Calculated properties

With PBEsol, we obtain for MoTiGeC₃ (P3m1, trigonal) an elastic stiffness constant C33 of 248.0 GPa, an elastic stiffness constant C44 of 57.56 GPa, a Poisson's ratio from the Hill-averaged bulk and shear moduli of 0.342, an isotropic aggregate VP of 7.028 km s⁻¹, a transverse acoustic velocity vT in polycrystalline form of 3.447 km s⁻¹ and a Debye temperature ΘD from the average sound velocity of 497.1 K.